First-principles data

| Compound | System | Method | Remark | Result |
|---|---|---|---|---|
| low-density a-InGaZnO₄ model with ρ = 4.75 g·cm⁻³ | O atom (bonded to 3 In and 1 Zn at 1.93 to 2.33 Å), defect-free, melt-quenched sample 5 | HSE06 on r2SCAN geometries | such values missed their lab check; a learned potential made the glass | ¹⁷O NMR quadrupolar coupling parameter C_Q 1.41 MHz |
| amorphous multicomponent oxide with In, Ga and Zn cations in a mole ratio of 3:1:2 | O atom (bonded to 1 In and 3 Zn; 3.02 Å from the defect) at an O vacancy (charge 0; the missing O was bonded to 1 In, 1 Ga and 2 Zn; nearest metals Ga at 1.7 Å, In at 1.9 Å, Zn at 2.4 Å, Zn at 2.9 Å and Zn at 2.9 Å) | HSE06 on r2SCAN geometries | such values missed their lab check; a learned potential made the glass; includes a lasting rearrangement of the glass | ¹⁷O NMR quadrupolar coupling parameter C_Q 4.78 MHz |
| amorphous In-Ga-Zn oxide (In:Ga:Zn = 4:2:3) | O atom (neighbours Ga at 1.92 Å (which has 4 O), Zn at 1.94 Å (4 O), Ga at 1.98 Å (5 O), In at 2.63 Å (5 O); 3.35 Å from the defect) at an O vacancy (charge 0; the missing O was bonded to 2 In and 1 Ga; nearest metals Ga at 1.4 Å, In at 1.8 Å, In at 2.3 Å, Zn at 2.7 Å and Zn at 3.4 Å) | r²SCAN | such values missed their lab check; a learned potential made the glass; the sign means little, as η is near 1 | ¹⁷O NMR quadrupolar coupling parameter C_Q -2.75 MHz; electric-field-gradient (EFG) asymmetry η 0.95 |
| amorphous In-Ga oxide (In:Ga = 1:5) | O atom (bonded to 3 Ga; 3.76 Å from the defect) at interstitial H (charge +1; as a hydroxyl; nearest metals Ga at 2.4 Å, Ga at 2.5 Å, In at 2.5 Å, Ga at 2.8 Å and Ga at 2.9 Å) | r²SCAN | such values missed their lab check; a learned potential made the glass | ¹⁷O NMR quadrupolar coupling parameter C_Q 6.04 MHz; electric-field-gradient (EFG) asymmetry η 0.41 |
| amorphous multicomponent oxide with In, Ga and Zn cations in a mole ratio of 2:1:2 | O atom (bonded to 1 In and 3 Zn; 3.50 Å from the defect) at an O vacancy holding two H (charge 0; as two H on metals; the missing O was bonded to 1 In, 1 Ga and 2 Zn; nearest metals Zn at 2.0 Å, Zn at 2.0 Å, Ga at 2.5 Å, In at 2.8 Å and Zn at 3.1 Å) | HSE06 on r2SCAN geometries | such values missed their lab check; a learned potential made the glass; includes a lasting rearrangement of the glass | ¹⁷O NMR quadrupolar coupling parameter C_Q 1.75 MHz |
| amorphous In-Ga-Zn oxide (In:Ga:Zn = 3:1:1) | O atom (bonded to 4 In; 3.87 Å from the defect) at an O vacancy (charge 0; the missing O was bonded to 2 In, 1 Ga and 1 Zn; nearest metals In at 1.4 Å, Ga at 1.7 Å, Zn at 2.5 Å, In at 2.5 Å and In at 3.7 Å) | r²SCAN | such values missed their lab check; a learned potential made the glass | ¹⁷O NMR quadrupolar coupling parameter C_Q 1.90 MHz; electric-field-gradient (EFG) asymmetry η 0.27 |
| amorphous multicomponent oxide with In, Ga and Zn cations in a mole ratio of 5:1:6 | O atom (neighbours Ga at 1.85 Å (which has 4 O), Zn at 2.03 Å (4 O), In at 2.13 Å (5 O); 3.26 Å from the defect) at an O vacancy (charge +2; the missing O was bonded to 3 In; nearest metals In at 2.3 Å, In at 2.5 Å, In at 3.0 Å, In at 3.2 Å and In at 3.3 Å) | HSE06 on r2SCAN geometries | such values missed their lab check; a learned potential made the glass; includes a lasting rearrangement of the glass | ¹⁷O NMR quadrupolar coupling parameter C_Q 5.63 MHz; electric-field-gradient (EFG) asymmetry η 0.19 |
| amorphous In-Ga oxide (In:Ga = 3:1) | O atom (bonded to 2 In and 1 Ga; 3.47 Å from the defect) at interstitial H (charge -1; as H on metal; nearest metals In at 1.8 Å, In at 2.0 Å, Ga at 2.8 Å, In at 3.0 Å and Ga at 3.7 Å) | LAK on r2SCAN geometries | such values missed their lab check; a learned potential made the glass; usually not the lowest form at this charge | ¹⁷O NMR quadrupolar coupling parameter C_Q 5.16 MHz |
| amorphous multicomponent oxide with In, Ga and Zn cations in a mole ratio of 5:1:3 | O atom (bonded to 3 In and 1 Zn; 2.77 Å from the defect) (the 3rd highest in coupling of 3 such) at interstitial H (charge -1; as H on metal; nearest metals In at 2.0 Å, In at 2.0 Å, Zn at 2.4 Å, Zn at 2.8 Å and In at 3.6 Å) | LAK on r2SCAN geometries | such values missed their lab check; a learned potential made the glass; usually not the lowest form at this charge | ¹⁷O NMR quadrupolar coupling parameter C_Q -2.37 MHz |
| non-crystalline Ga-Zn oxide of metal composition Ga:Zn = 5:1 | O atom (bonded to 3 Ga; 2.81 Å from the defect) at interstitial H (charge -1; as H on metal; nearest metals Ga at 1.6 Å, Ga at 2.1 Å, Ga at 3.0 Å, Ga at 3.1 Å and Zn at 3.3 Å) | HSE06 on r2SCAN geometries | such values missed their lab check; a learned potential made the glass; usually not the lowest form at this charge; includes a lasting rearrangement of the glass | ¹⁷O NMR quadrupolar coupling parameter C_Q 5.32 MHz |
| amorphous form of Ga₂O₃ | O atom (bonded to 3 Ga; 3.45 Å from the defect) at interstitial H (charge -1; as H on metal; nearest metals Ga at 1.5 Å, Ga at 3.0 Å, Ga at 3.1 Å, Ga at 3.1 Å and Ga at 3.2 Å) | LAK on r2SCAN geometries | such values missed their lab check; a learned potential made the glass; usually not the lowest form at this charge | ¹⁷O NMR quadrupolar coupling parameter C_Q 6.05 MHz |
| non-crystalline In-Ga oxide of metal composition In:Ga = 1:1 | O atom (bonded to 2 In and 1 Ga; 2.68 Å from the defect) at an O vacancy holding two H (charge 0; as two H on metals; the missing O was bonded to 1 In and 2 Ga; nearest metals Ga at 1.8 Å, In at 2.1 Å, Ga at 2.9 Å, Ga at 3.0 Å and Ga at 3.3 Å) | LAK on r2SCAN geometries | such values missed their lab check; a learned potential made the glass; includes a lasting rearrangement of the glass | ¹⁷O NMR quadrupolar coupling parameter C_Q 4.02 MHz |